Calculated properties

According to r2SCAN+rVV10, the ligand transfer Cl* + Al(CH3)3 → CH3* + AlCl(CH3)2, which hands CH3 to the added Co atom (originally bonded to 4 Cl) on CoCl2(10-14) with an extra CoCl2 formula unit (surface unit cell of 1.49 nm²) has a new carbon–cobalt bond length in the product of 1.96 Å.